Computed values

InGa₄P₄Sb in R3m by r2SCAN (remark: doubtful) → lattice thermal conductivity along the c axis at 300 K 13.67 W/(m K)